First-principles data

Task: estimate the DFT-PBE result for a two-dimensional (2D) nanosheet of ordered CrI0.5Cl2.5 (remark: doubtful: the cell and its end members may not have kept one structure).
Answer: enthalpy of mixing from the two-dimensional end members CrCl3 and CrI3 of the same structure type 10.80 meV per atom